1. monoclinic Tl₃BiPu₂Te₆ in C2/m, no. 12: r2SCAN+rVV10 ΔEf -0.81 eV/atom